Within PBEsol, CuAg2BN2 in I4/mmm, #139 is found to have a crystallographic density Dx of 6.672 g/cm³, a mean NN distance of 1.911 Å, a lattice parameter a of 4.005 Å, a c-axis lattice parameter of 9.870 Å and a mean bond length between the Cu site and its 20 nearest neighbours of 3.093 Å.